Computed values

compound  symmetry  theory  result
IrPTe  #61  r²SCAN  1D u_rms(Ir) at 0 K 0.026 Å; 1D u_rms(P) at 0 K 0.041 Å; 1D u_rms(Te) at 0 K 0.030 Å
BaIn₂Te₄  #66  r²SCAN+rVV10  1D u_rms(Ba) at 0 K 0.045 Å; 1D u_rms(In) at 0 K 0.044 Å; 1D u_rms(Te) at 0 K 0.044 Å